Calculated properties

HfTiS4 in Cmmm was studied in PBE, where its cell length a equals 8.445 angstrom, its unit-cell parameter b equals 8.519 angstrom, its unit-cell edge length c equals 3.570 angstrom, its volumetric mass density equals 4.585 g/cm3, its average nearest-neighbor distance equals 2.450 angstrom and its d_min(Ti–first shell) equals 2.405 angstrom.
Within PBEsol, GeC (germanium carbide) in Cm is found to have a cell length a of 10.12 angstrom, a unit-cell parameter b of 2.936 angstrom, a unit-cell edge length c of 6.897 angstrom, a volumetric mass density of 5.716 g/cm3, an average nearest-neighbor distance of 1.851 angstrom and a lattice parameter β (conventional cell) of 106.3 °.